Simulation summary

Calculations on Cr2GaC MAX phase (uniaxial ε_[0001] = +3%, ε⊥ = 0) with r2SCAN meta-GGA yield a mean distance to the nearest neighbour of 2.147 Å, a shortest distance from Cr to its first shell of neighbours of 1.968 Å and a longest distance from Cr to its first shell of neighbours of 1.968 Å.
With PBE0@PBE, we obtain for LaSO (Cmce, #64) a computed smallest direct gap of 3.994 eV.
Calculations on Ni2AgSb (P4/mmm, #123) with DFT-LDA yield a volume of 14.1 Å³/atom.
With GGA-PBEsol, we obtain for Cs2KGaF6 (Fm-3m) (+2% uniaxial strain along [001]) a mean electron effective mass of 0.48 m_e.
With r2SCAN meta-GGA, we obtain for NpSi3 (P4/mmm) a volume of 16.4 Å³/atom.
With r²SCAN+rVV10, we obtain for C6H18Cr2N12 (R-3) (+1.6% uniaxial strain along [1-100], other dimensions held) a largest spin moment on one atom of 2.699 μB, an energy relative to the unstrained cell of 0.240 meV/atom and a uniaxial stress, positive in tension of 0.461 GPa.
With PET-OMAD-S (machine-learned potential), we obtain for Ti2InGa (P4/mmm) a bulk modulus of 109 GPa.
With rev-vdW-DF2, we obtain for orthorhombic SiS2 (ε_[001] = -1%, uniaxial) a computed band gap of 2.50 eV.
With r2SCAN meta-GGA, we obtain for Nb4Si2BC (P312, #149) a formation energy of -0.63 eV/atom.
Calculations on C6Al2Cl10N2S4 (P-1, #2) (uniaxial ε_[001] = +2%, ε⊥ = 0) with r²SCAN+D4 (remark: doubtful) yield a mean electron effective mass of 2.35 m_e.
Calculations on RbNaRuF6 (P312, #149) with DFT-LDA yield a computed band gap of 0.00 eV.
Calculations on Ca5PdAg4 (P4/mmm, #123) with DFT-LDA yield a volume of 22.2 Å³/atom.
With vdW-DF2, we obtain for Cd2Sn2ZnSe5 (R3m, #160) (at p = 1.5 GPa) a computed band gap of 0.00 eV.
With HISS, we obtain for MoIr3 (Cmcm, #63) (fixed MnIr3 cell) a computed band gap of 0.00 eV.
With GGA-PBEsol, we obtain for Mn3Al5 (Cmmm, #65) (+1.5% equibiaxial strain in (001), other strain components zero) a density of states within about 0.4 eV of the Fermi level of 0.548 states/eV per atom, a largest spin moment on one atom of 2.390 μB, an energy relative to the unstrained cell of 4.615 meV/atom and a mean in-plane stress, positive in tension of 3.810 GPa.
With GGA-PBEsol, we obtain for Zn4SSe3 (Pmm2) a hole mass (harmonic mean over directions) of 0.269 m_e.